Simulation summary

Pd4GeSi in P4mm, on the lattice of Ni4GeSi by LDA → DOS within ~0.2 eV of EF 0.122 states/eV per atom
Cu3Sn in P63/mmc, +3% (11-20) biaxial strain, out-of-plane dimension fixed by LDA → DOS within ~0.2 eV of EF 0.287 states/eV per atom, energy relative to the unstrained structure 20.69 meV per atom, mean in-plane stress (negative in compression) 7.452 GPa
TiVC2 in R3m by PBEsol → DOS within ~0.2 eV of EF 0.576 states/eV per atom, mean magnitude of the group velocity on the Fermi surface 2.501 10⁵ m/s, Hill-averaged shear modulus GH 159.3 GPa, modulus of elasticity (Hill average) 402.5 GPa, C11 496.7 GPa, C12 148.2 GPa
Ru2PtAl3 in P4/mmm by rMS-RPBEl → DOS within ~0.2 eV of EF 0.434 states/eV per atom
Y3Ir2Zn in P4/mmm, at the lattice parameters of Y3Ir2Au by HSE06 (remark: doubtful) → DOS within ~0.2 eV of EF 0.223 states/eV per atom
RuPt4 in I4/m by PBEsol → DOS within ~0.2 eV of EF 1.338 states/eV per atom, Hill-averaged shear modulus GH 122.6 GPa, modulus of elasticity (Hill average) 323.8 GPa, C11 445.7 GPa, C12 219.1 GPa, C13 238.1 GPa
La2OTe2 in Ibam, at the lattice parameters of La2OSe2 by PBEsol → DOS within ~0.2 eV of EF 0.059 states/eV per atom
Gd3AlC in Pm-3m, -2.4% biaxial strain in the (001) plane by optB88-vdW+U+SOC → DOS within ~0.2 eV of EF 0.509 states/eV per atom, maximum atom-resolved spin moment 6.864 μB, largest orbital moment magnitude on any atom 0.006 μB
A15 vanadium-gallium in Pm-3n by HSE06 → DOS within ~0.2 eV of EF 1.209 states/eV per atom
MgPd2Ag in Fm-3m by r2SCAN → DOS within ~0.2 eV of EF 0.195 states/eV per atom, mean magnitude of the group velocity on the Fermi surface 9.904 10⁵ m/s, unscreened plasma energy averaged over polarisation directions 5.912 eV, (ρλ)_avg over directions 16.17 10⁻¹⁶ Ω m²
ZrSnPtTe6 in Cm by r²SCAN+D3(BJ) → DOS within ~0.2 eV of EF 0.127 states/eV per atom
Y2GeSi2 in Immm by r²SCAN+D3(BJ)-ATM → DOS within ~0.2 eV of EF 0.267 states/eV per atom
Pd3InSnBi in R3, at the lattice parameters of Au3InSnBi by HSE06 → DOS within ~0.2 eV of EF 0.341 states/eV per atom
ZnGa3 in P-6m2, on the lattice of ZnAl3 by HISS → DOS within ~0.2 eV of EF 0.315 states/eV per atom, mean magnitude of the group velocity on the Fermi surface 11.57 10⁵ m/s
Heusler ZrPd2In by PBEsol → DOS within ~0.2 eV of EF 0.662 states/eV per atom, mean magnitude of the group velocity on the Fermi surface 4.133 10⁵ m/s
NbAg4 in I4/m, ε_biax = -2% in the (001) plane by HSE06 → DOS within ~0.2 eV of EF 0.605 states/eV per atom, energy relative to the unstrained structure 4.991 meV per atom, mean in-plane stress (negative in compression) -2.650 GPa
TiNi5 in Cmmm, -3% uniaxial strain along [001] by LDA → DOS within ~0.2 eV of EF 0.979 states/eV per atom, energy relative to the unstrained structure 5.047 meV per atom, uniaxial stress σ (positive in tension) -4.917 GPa
Fe2Ni3Au in P4/mmm, at the lattice parameters of Fe2Ni3Cu by HSE06 → DOS within ~0.2 eV of EF 0.360 states/eV per atom, DOS spin polarization near EF -42.98 %, maximum atom-resolved spin moment 3.353 μB
BaLaPd2Sb2 in P-3m1 by PBEsol+U → DOS within ~0.2 eV of EF 0.426 states/eV per atom
YMgGa in P63mc, pressurized to 4 GPa by HSE06 → DOS within ~0.2 eV of EF 0.223 states/eV per atom
Sr4AgAs in P2/m, at the lattice parameters of Ba4AgAs by r²SCAN+D3(BJ) → DOS within ~0.2 eV of EF 0.682 states/eV per atom
Ti2Fe in Cmcm by r²SCAN+SOC → DOS within ~0.2 eV of EF 0.683 states/eV per atom
MnPd2PtO6 in Cmmm, ε_biax = +1.5% in the (001) plane by HSE06 → DOS within ~0.2 eV of EF 0.024 states/eV per atom, DOS spin polarization near EF 6.85 %, maximum atom-resolved spin moment 4.461 μB, energy relative to the unstrained structure 6.442 meV per atom, mean in-plane stress (negative in compression) 6.117 GPa
ScTiRh in P4/nmm by r²SCAN+SOC → DOS within ~0.2 eV of EF 0.748 states/eV per atom
WNb2 in P-1, at the lattice parameters of WMo2 by PBEsol → DOS within ~0.2 eV of EF 0.763 states/eV per atom
Zr3IrRhNiAl3 in P-6 by SOGGA → DOS within ~0.2 eV of EF 0.472 states/eV per atom
Pd3In in Pm-3m, -1% uniaxial strain along [001] by TPSS → DOS within ~0.2 eV of EF 0.814 states/eV per atom, mean magnitude of the group velocity on the Fermi surface 3.527 10⁵ m/s, energy relative to the unstrained structure 0.231 meV per atom, uniaxial stress σ (positive in tension) -0.438 GPa
NbTi3Si2Ge2 in Pm by rMS-RPBEl → DOS within ~0.2 eV of EF 0.529 states/eV per atom
LaRu2AsP in I4mm by r2SCAN → DOS within ~0.2 eV of EF 0.516 states/eV per atom, unscreened plasma energy averaged over polarisation directions 4.205 eV, ħω_p,ab 3.635 eV, c-axis Drude plasma frequency 5.159 eV, (ρλ)_avg over directions 14.48 10⁻¹⁶ Ω m², ρλ perpendicular to the c-axis 20.19 10⁻¹⁶ Ω m²
TiMoSi4 in F222 by r²SCAN+SOC → DOS within ~0.2 eV of EF 0.301 states/eV per atom
BaNiSn3 in I4mm, ε_biax = -2% in the (001) plane by r2SCAN → DOS within ~0.2 eV of EF 0.331 states/eV per atom, energy relative to the unstrained structure 8.292 meV per atom, mean in-plane stress (negative in compression) -2.671 GPa
W2Ge3 in I4/mmm by PBEsol → DOS within ~0.2 eV of EF 0.484 states/eV per atom, unscreened plasma energy averaged over polarisation directions 4.836 eV, ħω_p,ab 4.866 eV, c-axis Drude plasma frequency 4.774 eV, (ρλ)_avg over directions 12.99 10⁻¹⁶ Ω m², ρλ perpendicular to the c-axis 11.73 10⁻¹⁶ Ω m²